Compound  Space group  Method  Mixing energy relative to Fe2Co3Pt2 and Fe2Co3Pd2 in the C2/m structure [meV per atom]  Poisson's ratio (Hill)  Polycrystalline longitudinal elastic wave velocity vl [km s⁻¹]  Transverse acoustic velocity vT in polycrystalline form [km s⁻¹]  θD from elastic constants [K]
Fe-Co-Pd-Pt compound Fe2Co3PdPt  Cm  PBEsol  -2.145  0.332  5.381  2.698  392.4